First-principles data

Q: What does r²SCAN give for a Ga atom (neighbours O at 1.81, 1.84, 1.85 and 1.87 Å; nearest metal Ga at 3.01 Å; 4.33 Å from the defect) at an O vacancy with one H 2.8 Å away (charge 0; as H on metal; the missing O was bonded to 1 In and 2 Ga; the metals nearest to the vacant site are Ga at 2.1 Å, In at 2.2 Å, Ga at 2.6 Å, In at 2.8 Å and Ga at 3.2 Å) in amorphous In-Ga oxide (In:Ga = 1:5) (remark: a learned potential made the glass; this form is never the stable one in HSE06)?
A: The s-like net spin within the atom's PAW radius is 0.003 electrons, the α minus β p-electron population in the atom's PAW sphere is 0.003 electrons and the d-orbital spin population in the atom's PAW sphere is 0.001 electrons.

Task: estimate the r2SCAN+rVV10 result for the reaction Mg-O-H* + Sn(NMe2)4 → Mg-O-Sn(NMe2)3* + HNMe2 (next cycle's ligand exchange; following O-H* + MgCp2 → O-Mg(C5H5)* + CpH and then O-Mg(C5H5)* + H2O → O-Mg(OH)* + CpH; the grafted Mg is bonded to two O and one OH of the surface) on α-cristobalite SiO2(101) slab with 4.9 single Si–OH groups per square nanometer of surface (periodic cell with a 1.63 nm² cross section) (remark: the reference surface relaxed to a lower form; the starting fragment isn't quite the equation's).
Answer: length of the new tin–oxygen bond in the reaction product 2.13 angstrom

Q: What does optB88-vdW//rev-vdW-DF2 give for the dissociation of Al(N(CH3)2)2(acac)* into Al(N(CH3)2)(acac)* and N(CH3)2* on Al/Ru-terminated RuAl(110) (acac: acetylacetonate) (remark: this method puts whole depositions too far uphill)?
A: The reaction energy at infinite separation of the adsorbed species is 0.07 eV.

Task: estimate the HSE06 result for the Pb_Zr defect in zircon (ZrSiO4) (remark: a charge may not be stable).
Answer: spectral width of the emission at T = 300 K (h⁺ capture, initial q = -1) 0.73 eV

Task: estimate the ωB97X-D3(BJ) result for the transition state of the gas-phase ligand exchange SiH(N(CH3)2)3 + AlCl3 → SiCl(N(CH3)2)3 + AlHCl2 (reaction path with 2S+1 = 1).
Answer: incipient Al–H bond distance 1.60 angstrom and Mayer bond order of the forming Al-H bond 0.62

Task: estimate the r2SCAN+rVV10//rev-vdW-DF2 result for CH2CCH adsorbed on Al-terminated Ni2Al3(10-11) (remark: the same calculation in rev-vdW-DF2 missed its lab check).
Answer: formation energy referenced to gas-phase CH4 and H2 2.79 eV

Task: estimate the optB88-vdW//rev-vdW-DF2 result for the reaction SiHCl3* → SiCl3* + H* on Si-terminated IrSi(011) (axes b < a < c) precovered with 19.1 Ir per nm² (simulation cell of 1.57 nm² in the surface plane) (remark: the same calculation in rev-vdW-DF2 missed its lab check on clean surfaces' barriers; the surface itself rearranges; it may split as it lands; further bonds break past the saddle).
Answer: forward barrier E_a,fwd, referenced to the adsorbed reactant 0.31 eV

Task: estimate the LAK with a full core hole on r2SCAN geometries result for the mean spectrum of 8 random O atoms in amorphous InGaZnO4 of low density (5.24 g/cm³) (defect-free, quenched sample 6, 1 eV broadening, energy scale calibrated to ZnO's measured peak) (remark: not checked against measurements; a learned potential made the glass).
Answer: X-ray absorption cross-section σ at O K-edge peak 1 of 2 0.97 Mb and O K-edge XAS intensity at the top of peak 2 of 2 (as a cross section) 0.96 Mb

Q: What does r2SCAN+rVV10 give for HfO2, tetragonal, S.G. P42/nmc, cation sites 6.25% Al and 3.12% Mo (fully relaxed Hf29Al2MoO64 supercell, one special quasi-random structure) (remark: the tetragonal cell is distorted, and is tetragonal only on average)?
A: The effective CN of O is 3.0 and the mean interatomic distance from O to its bonded neighbors is 2.080 angstrom.

Task: estimate the RPBE//rev-vdW-DF2 result for NH3(ads) on Mo(110) with an initial acetylacetonate coverage of 2.3 per nm² (1.75 nm² cell, acac: acetylacetonate) (remark: the same calculation in rev-vdW-DF2 missed its lab check on clean surfaces; the layer has a lower arrangement that the search missed; the clean surface's cell may differ in width).
Answer: adsorption energy relative to that on the clean surface (positive = destabilized) 0.26 eV

Q: What does HSE06 give for a silicon vacancy close to the Si(111)/SiO2 interface (4.0 Å into Si from interface 1, 4-fold Si-coordinated site) (remark: one site in one model; one charge is only metastable; a nearby site is lower; a lower state of another sort isn't counted; this method missed its lab check)?
A: The vertical (Franck–Condon) transition level from charge state +1 to 0, above E_V of Si is 0.16 eV, the relaxation energy after the vertical transition from charge +1 to 0 is 0.33 eV and the ΔQ = (Σ m_i ΔR_i²)^½ between charge states +1 and 0 is 5.5 amu^½ Å.

Task: estimate the LAK on r2SCAN geometries result for an O atom (bonded to 1 In and 2 Ga; 2.94 Å from the defect) at an O vacancy holding one H (charge +1; as H on metal; the missing O was bonded to 2 In and 2 Ga; nearest metals Ga at 1.9 Å, In at 2.3 Å, Ga at 2.5 Å, In at 2.8 Å and Ga at 3.6 Å) in In-Ga-Zn oxide (amorphous, 2:3:1 metal atomic ratio) (remark: such values missed their lab check; a learned potential made the glass).
Answer: electric quadrupole coupling constant C_Q of the O-17 nucleus 5.40 MHz

Task: estimate the rev-vdW-DF2 result for the band of the Si-H stretch of SiH bonded to two Ge and Si (one mode per cell) at the reacting site before the step Cl* + H* → HCl(g) (at neighbouring atoms of two dimers in one row (Si-Cl and Si-H)) on otherwise clean Si0.25Ge0.75(001)-2×1 (lateral cell size 2.5 nm²) (remark: not checked against measurements).
Answer: surface-normal component of the infrared intensity per cell 12 km/mol

Q: What does PBEsol on HSE06 geometries give for the Mo_i defect in alpha-aluminum oxide (space group R-3c, No. 167) (charge +2, spin 1, about S6 symmetry, nucleus: Al with 6 O at 1.82 to 2.00 Å, 3.71 Å from the atom with the most spin, mean of 6 alike)?
A: The ²⁷Al C_Q is -2.84 MHz and the ∫(ρ↑ − ρ↓) dV over the atom's Voronoi cell is 0.003 electrons.

Q: What does r2SCAN+rVV10 give for the reaction Si-O + HCl → Si-Cl + H-O of one molecule with one Si-O bond in HfSiO4 with an amorphous structure (product of attack on a representative 1.62 Å Si–O bond, attacked Si initially coordinated by 4 O, leaving O by 2 Si at 138° to that bond) (remark: a learned potential made the glass; other bonds change too; the attacked bond doesn't fully break)?
A: The internuclear distance r between the attacked silicon and the leaving oxygen is 2.00 angstrom, the d(Si–Cl) between the attacked atom and the Cl from the molecule is 2.16 angstrom, the r(Cl_mol···H_transferred) is 2.69 angstrom and the O(leaving)–H(transferred) distance is 0.98 angstrom.

Q: What does PBEsol give for the band of the scissor of NH2 bonded to Si (one mode per cell) at the reacting site before the step N-HfCl2(NH2)* + NH3 → N-HfCl(NH2)2* + HCl (earlier: HfCl4 binds at N-H and loses Cl as HCl, then NH3 replaces the grafted group's Cl with NH2, releasing HCl) on β-Si3N4(0001) surface terminated with 6.0 NH2 and 6.0 NH per nm² (lateral cell size 1.5 nm²) (remark: not checked against measurements; rough, from few k-points)?
A: The absolute IR intensity A per cell (E ∥ surface, both directions summed) is 14 km/mol.

Q: What does HSE06 on r2SCAN geometries give for heavily selenium-doped BAs (F-43m, 2.3×10²¹ dopant atoms/cm³ on 6.25% of the arsenic sites) (without spin-orbit coupling, periodic arrangement of neutral dopant atoms, undoped bulk r2SCAN cell dimensions) (remark: not checked against measurements)?
A: The E_F − E_C (undoped host with the same number of electrons in jellium) is 0.459 eV.

Q: What does PBEsol on HSE06 geometries give for the Lu_Hf defect in baddeleyite-type hafnia (charge +1, spin 1, about C1 symmetry, nucleus: O with 3 Hf at 2.05 to 2.15 Å, 2.66 Å from the atom with the most spin) (remark: a lower, rearranged state exists; the sign means little, as η is near 1)?
A: The electric quadrupole interaction constant eQV_zz/h of O-17 is -0.64 MHz.

Task: estimate the rev-vdW-DF2 on r2SCAN+rVV10 geometries result for one He atom in amorphous SiOₓ with x = 1.75 (modelled as Si40O70) (remark: not checked against measurements; the glass is a bond-switching model; in some cells a structure isn't fully relaxed).
Answer: median diffusion activation energy E_D (5 cells, maximum along the most favourable pathway through the glass, measured from the most stable site) 0.32 eV

Task: estimate the r2SCAN on HSE06 geometries result for the Pt_Al defect in AlN (aluminum nitride) (charge +2, spin 1/2, about Cs symmetry, nucleus: Al with 4 N at 1.85 to 1.94 Å, 2.97 Å from the atom with the most spin, mean of 2 alike).
Answer: ²⁷Al C_Q 7.94 MHz and ∫(ρ↑ − ρ↓) dV over the atom's Voronoi cell 0.000 electrons

Task: estimate the r2SCAN on r2SCAN+rVV10 geometries result for intact adsorbed Ti(NMe2)4 on bare W(110) (coverage 0.88 per nm²) (remark: at best metastable, as a reacted form is lower).
Answer: Φ_(surface+adsorbate) 3.21 eV

Q: What does RPBE on r2SCAN geometries give for V substituted at the W position in non-crystalline W50Si20N30 (mean value over the sites sampled) (remark: not checked against measurements; a learned potential made the glass; other atoms move most in some hops; sites were chosen for an easy hop of the host's atom)?
A: The E_m (hop into adjacent W vacancy) is 1.13 eV.

Task: estimate the HSE06 result for P21/c HfO2 with 3.12% of the cations replaced by Ca and 3.12% by Mo (fully relaxed Hf30CaMoO64 supercell, one special quasi-random structure).
Answer: mean static relative permittivity at constant strain 17.9, smallest principal component of the clamped static dielectric tensor 14.7, intermediate principal static dielectric constant at constant strain 18.5 and largest principal static relative permittivity ε^S 20.4

Q: What does a collision-limit estimate on PBE0-D3(BJ) with Lindemann falloff give for the gas-phase reaction CHCCHCCO → CHCCCCO + H (remark: not checked against measurements)?
A: The log10 of the upper-bound rate coefficient in s⁻¹ (300 °C, 100 Pa N2 buffer gas) is -12.6.